DFT results

DSH run on anhydrous copper nitroprusside (FeCuC5N6O), -1.2% biaxial strain in the (001) plane finished: calculated band-gap energy = 6.5 eV
HSE06 run on BeCd3Te4 (P-43m) finished: calculated band-gap energy = 2.0 eV
HSE06 run on CsRbHfCl2I4 (Cm) finished: calculated band-gap energy = 3.4 eV
HSE06 run on In2Al2PAs3 (P-4m2) finished: calculated band-gap energy = 1.7 eV
r2SCAN run on Na2HgSiS2Se2 (C2) finished: calculated band-gap energy = 1.3 eV
HSE06 run on BaYTe2F (P4/mmm), on the lattice of BaYSe2F finished: calculated band-gap energy = 1.1 eV
GW (G0W0 from LDA) run on fluorite-type SrCl2 (Fm-3m), +2.4% biaxial strain in the (111) plane finished: calculated band-gap energy = 7.5 eV; vs expt.: unstrained SrCl2 (Fm-3m): band gap 7.5 eV
r2SCAN+rVV10 run on HfRhSi2 (Pmn21) finished: calculated band-gap energy = 0.0 eV